DFT results

Cs2NaAsBr2Cl4 (I4/mmm) was studied in r2SCAN-L (remark: doubtful: the cell and its end members may not have kept one structure), where its energy relative to the composition-weighted average of Cs2NaAsBr6 and Cs2NaAsCl6 in their Fm-3m forms equals 5.761 meV per atom. Cs2NaAsBr5Cl (#107) was studied in r2SCAN+D3(BJ) (remark: doubtful: it includes the strain energy of another functional's geometry), where its energy relative to the composition-weighted average of Cs2NaAsBr6 and Cs2NaAsCl6 in their Fm-3m forms equals 2.334 meV per atom.